RPBE run on threefold-coordinated Al with a dangling bond (bonded to three N) near Si3N4/Al0.25Ga0.75N interfaces on polar Al0.25Ga0.75N faces, 0.7 Å into the Al0.25Ga0.75N from interface 1, the metal face, (0001), of Al0.25Ga0.75N against Si3N4, total charge 0, reaction: Al-H + H′2 → Al-H′ + HH′ (remark: one path at one site in one model; more than one step, with one saddle converged; not checked against measurements) finished: transition-state energy ETS referenced to the isolated neutral passivated dangling bond and H2(g) = 2.13 eV
HSE06 run on threefold-coordinated N with a dangling bond (bonded to three Ga) near Si3N4/GaN interfaces on polar GaN faces, 0.8 Å into the GaN from interface 2, the N face, (000-1), of GaN against Si3N4, total charge 0, reaction: N-H + H′2 → N-H′ + HH′ (remark: one path at one site in one model; an end point may not be fully relaxed; more than one step, with one saddle converged; not checked against measurements) finished: transition-state energy ETS referenced to the isolated neutral passivated dangling bond and H2(g) = 1.29 eV
RPBE run on an N dangling bond (backed by two Si) near the interface of Si4O5N2 on Si(001), 4.6 Å into the amorphous Si4O5N2 from interface 2, total charge 0, reaction: N-H + H′2 → N-H′ + HH′ (remark: one path at one site in one model; not checked against measurements) finished: transition-state energy ETS referenced to the isolated neutral passivated dangling bond and H2(g) = 3.31 eV, FS energy vs. lone neutral passivated center and H2(g) = 0.37 eV